Simulation summary

HSE06 (partly with r2SCAN force constants) + T-matrix run on monoclinic ZrO2 (P21/c), C_O, -2 charged defect at the triply coordinated oxygen position (remark: not checked against measurements; the defect's scattering is probably a little low; a charged defect's resonance can depend on the cell's size; the host's anharmonic force constants fit less well than usual) finished: f_res,min from the phonon scattering phase shifts, sharp or broad resonance = 2.9 THz
ωB97M-V/SMD//B3LYP-D4 run on Si–O bond cleavage by H2O in the titanium silicate cluster SiF3-OTi(OH)3 in aqueous solution, associative pathway in pure water, 3 extra explicit H2O (remark: this method missed its lab check; the vibrations don't confirm a saddle; the metal has fewer neighbors than in many solids, so may react far more easily than its film; the metal may hold too few waters; forms with a further bridge, which can be much lower, were left out) finished: gas-phase electronic component of the free-energy barrier at 25 °C = 11.1 kJ mol⁻¹, continuum solvation contribution to ΔG‡ at 25 °C = 55.3 kJ mol⁻¹, zero-point correction to the Gibbs free energy barrier at 25 °C = -10.8 kJ mol⁻¹, finite-temperature enthalpy correction to the Gibbs free energy barrier (without ZPVE) at 25 °C = 2.3 kJ mol⁻¹, −TΔ‡S (25 °C) = -6.8 kJ mol⁻¹
a mean-field microkinetic model on r2SCAN+rVV10//rev-vdW-DF2 (worse than guessing on published processes) run on thermal MoO2Cl2/SiH2I2 ALD of MoSi2 on tetragonal MoSi2(110) with Mo/Si termination, doses: 10 Pa for 2 s then 100 Pa for 10 s, with 5 s purges (remark: this model missed its lab check; some by-products' volatility is assumed; no growth of MoSi2, with solid SiO2 favoured; that may be false, as this functional puts deposition too far uphill) finished: net GPC (Mo, 100 °C) = 0.00 atoms/nm², net GPC (Si, 100 °C) = 0.00 atoms/nm², net GPC (Mo, 300 °C) = 0.00 atoms/nm², net GPC (Si, 300 °C) = 0.00 atoms/nm², net GPC (Mo, 400 °C) = 0.00 atoms/nm², net GPC (Si, 400 °C) = 0.00 atoms/nm²
r2SCAN+rVV10 run on GaN(0001), with three F for every four top Ga atoms, ligand transfer F* + Si(CH3)4 → CH3* + SiF(CH3)3, which hands CH3 to a top Ga atom (originally bonded to 3 N and 3 F), 1.40 nm² cell (remark: not checked against measurements; other bonds change too; the polar slab has an unscreened field) finished: ΔE (most strongly bound state found → separated products) = 1.42 eV
r2SCAN molecular dynamics run on dimerized Si0.5Ge0.5(100) (2×1) precovered with one H per dimer atom and loaded with an additional 3.3 HF per nm², recoil ejection of GeHSiF3 from the surface, 1.22 nm² cell, 0 K, one simulation of a 6.279 eV kick along the outward normal to the whole GeHSiF3 unit, which is anchored by 2 Ge-Ge bonds and whose Ge sits 3.13 Å below the top atom finished: surface-normal KE of GeHSiF3 at 316.3 fs = 0.23 eV
r2SCAN molecular dynamics run on Cu(111) loaded with 9.1 Cl per nm², starting from the bare surface, one impact of a neutral 35 eV Ar atom, normal incidence, aimed 0.1 Å from the middle of the widest gap between the top atoms, path passing 0.09 Å from Cu 0.5 Å below the top and 1.39 Å from Cu 2.5 Å below the top, slab at 0 K (remark: not checked against measurements; the adsorbed layer starts crowded, so much of this may come from its strain's release; collision chains can meet their periodic images in this cell; one trajectory, not a mean) finished: number of original slab bonds still broken between the remaining atoms after relaxation = 16, number of bonds newly made in the slab between the atoms left, after relaxation = 10
r2SCAN meta-GGA run on AlN (aluminum nitride) (P63mc), ordered alloy formed by replacing 1 out of every 8 N atoms with Bi, wurtzite, charge-neutral Al8N7Bi supercell, space group P3m1, uniaxial tension along [0001], other stress components relaxed finished: ε_trans (⊥ load, ⊥ [2-1-10]) at ε_axial = +10% = -1.6 %
RPBE on r2SCAN geometries run on β-phase Si3N4(0001), clean and reconstructed, one impact of a neutral 5 eV Cl atom, θ = 0°, aim point 0.1 Å from the topmost Si, impact parameter 0.10 Å to an Si 0.6 Å below the top and 1.66 Å to an N at the top, T = 0 K (remark: not checked against measurements; one trajectory, not a mean) finished: irreversible energy change: relaxed slab with the Cl and all ejecta at rest, over the untouched slab and the free projectile = -1.12 eV